When H2 adsorbed on amorphous HfO2 with 6.7 OH per nm², carrying the product of O-H* + CoCp2 → O-Co(C5H5)* + CpH (1.19 nm² cell) is calculated with HSE06-D3(BJ)//r²SCAN+rVV10 (remark: not checked against measurements; one patch of a glass that a learned potential made; the precursor's own reaction is doubtful; the reference surface relaxed to a lower form), the molecular adsorption energy (negative if bound) is -0.10 eV.

When MoCl5 adsorbed on a full inhibitor layer of diethyl disulfide (bound by Et2S2 → 2 C2H5S*; 2.8 per nm²), less one molecule per cell, on clean TiN(100) (1.78 nm² cell) is calculated with optB88-vdW//r²SCAN+rVV10 (remark: not checked against measurements; the adsorbed precursor is ionized, so this holds only at about one per cell), the molecular adsorption energy (negative if bound) is -1.77 eV.

When bis(ethylbenzene)molybdenum adsorbed on a-SiO2 surface terminated by 4.1 Si-CH3 nm⁻² (1.45 nm² cell) is calculated with ωB97M-V//r²SCAN+rVV10 (remark: not checked against measurements; one patch of a glass that a learned potential made; the slab may have a lower form), the molecular adsorption energy (negative if bound) is -0.85 eV.

We ran r²SCAN+rVV10 on WOCl4 adsorbed on a full inhibitor layer of butanethiol (bound by BuSH → C4H9S* + ½ H2; 6.1 per nm²), less one molecule per cell, on clean W(110) (1.48 nm² cell) (remark: not checked against measurements; it binds more strongly between the inhibitors; the adsorbed precursor is ionized, so this holds only at about one per cell; the reference layer relaxed to a lower form) and found that its molecular adsorption energy (negative if bound) is -1.77 eV.

We ran RPBE//r²SCAN+rVV10 on RuO4 adsorbed on Cu(100), with half a layer of Cl in fourfold hollows (c(2×2)) (1.01 nm² cell) (remark: not checked against measurements) and found that its molecular adsorption energy (negative if bound) is 0.20 eV.

When TaCl5 adsorbed on a full inhibitor layer of (dimethylamino)trimethylsilane (bound by SiMe3(NMe2) → SiC5H14N* + ½ H2; 1.9 per nm²), less one molecule per cell, on clean Ru(0001) (1.57 nm² cell) is calculated with r²SCAN+rVV10 (remark: not checked against measurements), the molecular adsorption energy (negative if bound) is -4.31 eV.